{"formula": "orthorhombic Ba2Sc2O5", "sg": "Cmmm", "case": "helium in an interstitial position (He_i)", "xc": "DFT-r2SCAN", "He binding energy (one added atom) [eV]": -0.46, "relaxation volume of one He interstitial [Å³]": 2.5, "change in total magnetic moment of the cell on adding one He atom [μ_B]": 0.00}
{"formula": "trigonal Ni3CuGa6", "sg": "P3m1", "case": "helium in an interstitial position (He_i)", "xc": "DFT-r2SCAN", "remark": "in a cell of 30 atoms", "He binding energy (one added atom) [eV]": -1.33, "relaxation volume of one He interstitial [Å³]": 5.3}
{"formula": "hexagonal Ca2Mg6ZnN6", "sg": "P63/mmc", "case": "helium in an interstitial position (He_i)", "xc": "DFT-r2SCAN", "He binding energy (one added atom) [eV]": -1.04, "relaxation volume of one He interstitial [Å³]": 2.3, "change in total magnetic moment of the cell on adding one He atom [μ_B]": 0.00}
{"formula": "Sc2Hf5Ti2N10", "sg": "C2/m", "case": "interstitial He", "xc": "DFT-r2SCAN", "remark": "in a cell of 38 atoms", "He binding energy (one added atom) [eV]": -0.73, "relaxation volume of one He interstitial [Å³]": 1.5}